Compound; Symmetry; Functional; Result
La2ScTe2S2; I4/mmm; r2SCAN+rVV10; "electrons per atom (filled shells, La 5d) 1.8; electrons per atom (filled shells, La 4f) 0.2; band centre from the Fermi level (filled shells, La 4f) -2.59 eV; electrons per atom (filled shells, Sc 3d) 1.9; electrons per atom (filled shells, Te 5s) 1.7; band centre from the Fermi level (filled shells, Te 5s) -11.96 eV"
K3CeU2S6; C2/m; r2SCAN+rVV10; "electrons per atom (filled shells, K 3p) 6.0; band centre from the valence band top (filled shells, K 3p) -14.99 eV; electrons per atom (filled shells, Ce 5d) 1.8; electrons per atom (filled shells, Ce 4f) 1.2; band centre from the valence band top (filled shells, Ce 4f) -0.47 eV; electrons per atom (filled shells, U 6d) 2.0"
VCrMnSi; F-43m; r²SCAN; "electrons per atom (filled shells, V 3d) 3.9; band centre from the Fermi level (filled shells, V 3d) -2.50 eV; electrons per atom (filled shells, Cr 3d) 5.4; band centre from the Fermi level (filled shells, Cr 3d) -2.35 eV; electrons per atom (filled shells, Mn 3d) 6.0; band centre from the Fermi level (filled shells, Mn 3d) -2.41 eV"
BaHg(SeO4)2; R-3; r²SCAN; "electrons per atom (filled shells, Ba 5p) 6.0; band centre from the valence band top (filled shells, Ba 5p) -10.37 eV; electrons per atom (filled shells, Hg 5d) 9.9; band centre from the valence band top (filled shells, Hg 5d) -4.15 eV; electrons per atom (filled shells, Se 4p) 1.4; band centre from the valence band top (filled shells, Se 4p) -5.30 eV"
FrMgGaF6; Imma; r²SCAN; "electrons per atom (filled shells, Ga 4s) 0.4; band centre from the valence band top (filled shells, Ga 4s) -5.40 eV; electrons per atom (filled shells, Ga 4p) 0.6; band centre from the valence band top (filled shells, Ga 4p) -3.36 eV; electrons per atom (filled shells, F 2p) 5.7; band centre from the valence band top (filled shells, F 2p) -1.62 eV"
MgCoRhSi; F-43m; r²SCAN; "electrons per atom (filled shells, Co 3d) 8.1; band centre from the Fermi level (filled shells, Co 3d) -1.86 eV; electrons per atom (filled shells, Rh 4d) 8.6; band centre from the Fermi level (filled shells, Rh 4d) -3.29 eV; electrons per atom (filled shells, Si 3p) 3.2; band centre from the Fermi level (filled shells, Si 3p) -4.55 eV"
SrAgGa2Ge; Imm2; r²SCAN; "electrons per atom (filled shells, Ge 4s) 1.4; band centre from the Fermi level (filled shells, Ge 4s) -8.84 eV; electrons per atom (filled shells, Ge 4p) 3.3; band centre from the Fermi level (filled shells, Ge 4p) -3.00 eV"
FeIr5; Cmmm; r²SCAN; "electrons per atom (filled shells, Fe 3d) 6.5; band centre from the Fermi level (filled shells, Fe 3d) -3.56 eV; electrons per atom (filled shells, Ir 5d) 7.9; band centre from the Fermi level (filled shells, Ir 5d) -3.75 eV"
Bi2NiRhO6; P21/c; r2SCAN+U; "electrons per atom (filled shells, Rh 4d) 7.1; band centre from the Fermi level (filled shells, Rh 4d) -3.04 eV; electrons per atom (filled shells, O 2p) 5.0; band centre from the Fermi level (filled shells, O 2p) -3.79 eV"
Sc5PS4; Immm; r²SCAN; "electrons per atom (filled shells, Sc 3d) 1.9; band centre from the Fermi level (filled shells, Sc 3d) -3.64 eV; electrons per atom (filled shells, P 3p) 4.1; band centre from the Fermi level (filled shells, P 3p) -3.68 eV; electrons per atom (filled shells, S 3p) 4.8; band centre from the Fermi level (filled shells, S 3p) -5.58 eV"
Bi4SiTe7; P-3m1; r2SCAN+rVV10; "electrons per atom (filled shells, Bi 6s) 2.0; band centre from the valence band top (filled shells, Bi 6s) -10.95 eV; electrons per atom (filled shells, Bi 6p) 2.6; electrons per atom (filled shells, Si 3p) 2.2; electrons per atom (filled shells, Te 5s) 1.9; band centre from the valence band top (filled shells, Te 5s) -10.95 eV"
U(C2O4)2·2H2O; C2/c; r2SCAN+rVV10; "electrons per atom (filled shells, C 2p) 1.4; band centre from the valence band top (filled shells, C 2p) -6.89 eV; electrons per atom (filled shells, O 2p) 4.6; band centre from the valence band top (filled shells, O 2p) -4.93 eV"
CsFeIrO6; P312; r2SCAN+U; "electrons per atom (filled shells, O 2p) 4.8; band centre from the Fermi level (filled shells, O 2p) -3.11 eV"
Rh3PtBi4; P2/m; r²SCAN; "electrons per atom (filled shells, Rh 4d) 8.5; band centre from the Fermi level (filled shells, Rh 4d) -2.37 eV; electrons per atom (filled shells, Pt 5d) 9.1; band centre from the Fermi level (filled shells, Pt 5d) -3.51 eV; electrons per atom (filled shells, Bi 6s) 1.8; band centre from the Fermi level (filled shells, Bi 6s) -11.43 eV"
K2B6H6 (potassium hexahydro-closo-hexaborate); Fm-3m; r²SCAN; "electrons per atom (filled shells, K 3p) 6.0; band centre from the valence band top (filled shells, K 3p) -12.31 eV; electrons per atom (filled shells, B 2p) 2.6; band centre from the valence band top (filled shells, B 2p) -2.30 eV; electrons per atom (filled shells, H 1s) 1.0; band centre from the valence band top (filled shells, H 1s) -3.70 eV"
NiPtSn; P21/m; r²SCAN; "electrons per atom (filled shells, Sn 5p) 2.7; band centre from the Fermi level (filled shells, Sn 5p) -4.34 eV"
Y3FeTe; P21/m; r2SCAN+rVV10; "electrons per atom (filled shells, Te 5p) 4.5; band centre from the Fermi level (filled shells, Te 5p) -4.27 eV"
InOF (indium oxyfluoride); Fddd; r²SCAN; "electrons per atom (filled shells, F 2p) 5.6; band centre from the valence band top (filled shells, F 2p) -3.09 eV"
ScCo3Zn9; C2/m; r²SCAN; "electrons per atom (filled shells, Sc 3d) 2.2; band centre from the Fermi level (filled shells, Sc 3d) -1.93 eV; electrons per atom (filled shells, Co 3d) 8.0; band centre from the Fermi level (filled shells, Co 3d) -2.12 eV; electrons per atom (filled shells, Zn 3d) 10; band centre from the Fermi level (filled shells, Zn 3d) -7.58 eV"
K(NH3)2NH2; C2221; r2SCAN+rVV10; "electrons per atom (filled shells, K 3p) 6.0; band centre from the valence band top (filled shells, K 3p) -12.81 eV; electrons per atom (filled shells, N 2p) 4.4; band centre from the valence band top (filled shells, N 2p) -4.34 eV; electrons per atom (filled shells, H 1s) 0.5; band centre from the valence band top (filled shells, H 1s) -6.81 eV"
C13H9ClFNO; Cc; r2SCAN+rVV10; "electrons per atom (filled shells, N 2p) 3.8; band centre from the valence band top (filled shells, N 2p) -5.57 eV; electrons per atom (filled shells, Cl 3p) 5.0; band centre from the valence band top (filled shells, Cl 3p) -3.06 eV; electrons per atom (filled shells, F 2p) 5.3; band centre from the valence band top (filled shells, F 2p) -5.84 eV"
Mg2Al3B10; P6/mmm; r²SCAN; "electrons per atom (filled shells, Al 3p) 1.4; band centre from the Fermi level (filled shells, Al 3p) -8.47 eV; electrons per atom (filled shells, B 2p) 2.8; band centre from the Fermi level (filled shells, B 2p) -5.11 eV"
PbAlO(BO3); Pnma; r²SCAN; "electrons per atom (filled shells, Pb 6s) 1.7; band centre from the valence band top (filled shells, Pb 6s) -5.53 eV; electrons per atom (filled shells, Pb 6p) 1.0; band centre from the valence band top (filled shells, Pb 6p) -2.87 eV; electrons per atom (filled shells, Al 3p) 0.7; band centre from the valence band top (filled shells, Al 3p) -4.75 eV"
Y6Ag2In; Immm; r²SCAN; "electrons per atom (filled shells, In 5p) 2.7; band centre from the Fermi level (filled shells, In 5p) -1.77 eV"
C11H23Cl2NSi2Ti; P-1; r2SCAN+rVV10; "electrons per atom (filled shells, N 2p) 4.3; band centre from the valence band top (filled shells, N 2p) -2.91 eV; electrons per atom (filled shells, H 1s) 0.7; band centre from the valence band top (filled shells, H 1s) -5.46 eV; electrons per atom (filled shells, Ti 3d) 2.2; band centre from the valence band top (filled shells, Ti 3d) -2.39 eV"
YAgZnF6; P-31c; r²SCAN; "electrons per atom (filled shells, F 2p) 5.7; band centre from the valence band top (filled shells, F 2p) -3.99 eV"
Cs8Au3Br4F; R-3m; r2SCAN+rVV10; "electrons per atom (filled shells, F 2p) 5.8; band centre from the valence band top (filled shells, F 2p) -1.71 eV"
C10H18AgN3O6; P-1; r2SCAN+rVV10; "electrons per atom (filled shells, Ag 4d) 9.8; band centre from the valence band top (filled shells, Ag 4d) -2.07 eV; electrons per atom (filled shells, C 2p) 2.7; band centre from the valence band top (filled shells, C 2p) -5.36 eV; electrons per atom (filled shells, O 2p) 4.7; band centre from the valence band top (filled shells, O 2p) -4.26 eV"
BaZn2(SeO3)2Cl2; R-3m; r²SCAN; "electrons per atom (filled shells, Ba 5p) 6.0; band centre from the valence band top (filled shells, Ba 5p) -11.13 eV; electrons per atom (filled shells, Zn 3d) 9.9; band centre from the valence band top (filled shells, Zn 3d) -4.57 eV; electrons per atom (filled shells, Se 4p) 2.1; band centre from the valence band top (filled shells, Se 4p) -4.85 eV"
Ba2ScPd4Sb3; P-4m2; r²SCAN; "electrons per atom (filled shells, Sb 5s) 1.6; band centre from the Fermi level (filled shells, Sb 5s) -9.75 eV; electrons per atom (filled shells, Sb 5p) 3.9; band centre from the Fermi level (filled shells, Sb 5p) -3.07 eV"
Li2AgPaSe4; P2/m; r²SCAN; "electrons per atom (filled shells, Ag 4d) 9.8; band centre from the valence band top (filled shells, Ag 4d) -3.62 eV; electrons per atom (filled shells, Pa 6d) 2.7; electrons per atom (filled shells, Pa 5f) 1.7; band centre from the valence band top (filled shells, Pa 5f) -1.90 eV; electrons per atom (filled shells, Se 4p) 4.6"
Y3ZnGa2; P-3m1; r²SCAN; "electrons per atom (filled shells, Y 4d) 2.2; band centre from the Fermi level (filled shells, Y 4d) -2.00 eV; electrons per atom (filled shells, Zn 3d) 9.9; band centre from the Fermi level (filled shells, Zn 3d) -7.34 eV; electrons per atom (filled shells, Ga 4s) 1.2; band centre from the Fermi level (filled shells, Ga 4s) -6.39 eV"